Computed values

1. Rb$_4$SSe (R$\bar{3}$m): r2SCAN formation energy -1.2 eV/atom